First-principles data

Task: estimate the TPSS result for Sr in Im-3m (remark: doubtful: it includes the strain energy of another functional's geometry).
Answer: energy relative to fcc 4.09 meV atom⁻¹

Q: What does HSE give for hcp Ca (remark: doubtful: it includes the strain energy of another functional's geometry)?
A: The energy relative to fcc is 10.31 meV atom⁻¹.

Q: What does EAM (force field) give for dhcp Cu?
A: The energy relative to fcc is 3.93 meV atom⁻¹.

Q: What does MEAM (force field) give for Pb in Im3̄m?
A: The energy relative to fcc is 28.70 meV atom⁻¹.

Q: What does AM05 give for hcp Au (hexagonal close-packed starting structure) (remark: doubtful)?
A: The energy relative to fcc is 3.46 meV atom⁻¹.

Task: estimate the rSCAN result for Pt in I4/mmm (remark: doubtful: it includes the strain energy of another functional's geometry).
Answer: energy relative to fcc -8.10 meV atom⁻¹